Computed values

formula & space group & case & functional & remark & result \\
\hline
PbSnS$_{2}$ & - & 2D form, +1.5% biaxial strain in its plane & RPBE & doubtful & CBM effective mass 0.21 m0 \\
Mg$_{7}$Zr & Fm-3m & - & r²SCAN+rVV10 & doubtful: it includes the strain energy of another functional's geometry & E$_{form}$ 0.06 eV/atom \\
EuNi$_{2}$Ge$_{2}$ & I4/mmm & - & PBE & doubtful & density of states within about 0.2 eV of the Fermi energy 1.323 states/eV per atom; spin polarization ratio near the Fermi energy 45.83 % \\
Tb$_{2}$Fe$_{8}$Co$_{6}$Tl$_{3}$ & R-3m & - & PBE & - & length of lattice vector a 8.792 Å; c lattice constant 13.12 Å \\